First-principles data

formula  space group  system  functional  γ<sub>surf</sub> [J/m²]
CaCu5-type ThNi<sub>5</sub>(0001)  -  -  DFT-r2SCAN  2.2
LaPdSb<sub>2</sub>(1 1 2)  P4/nmm  -  DFT-r2SCAN  0.8
Zr4O  R-3  (10-14) surface  r²SCAN+rVV10  2.2
Pd<sub>3</sub>Pt<sub>2</sub>(1 0 3)  I4/mmm  -  DFT-r2SCAN  1.7
hexagonal B2 La1 Ni8 Sr1(11-23)  P6/mmm  no spin  DFT-PBEsol  1.9
CrSi(2 0 1)  P2<sub>1</sub>3  -  DFT-r2SCAN  1.9
NiO<sub>2</sub>(1 0 0)  Pa-3  -  DFT-r2SCAN  1.0
K<sub>3</sub>MnO<sub>3</sub>(0 1 1)  P2<sub>1</sub>/c  -  r²SCAN+U  0.5